Calculated properties

rutile magnesium fluoride (P4₂/mnm, no. 136), Er at the Mg position (Er_Mg) | r2SCAN (remark: this charge state isn't settled) | Er–F nearest-neighbour bond length for charge 0: 2.14 Å | Δr(Er) from the lattice site, q = 0: 0.01 Å